Computed values

Within r2SCAN meta-GGA, V9Se8 in P1 is found to have a distance to the next valence band of its spin of 0.02 eV.

ZnInMoO4 in Imma was studied in r2SCAN+U, where its distance to the next valence band of its spin equals 0.00 eV.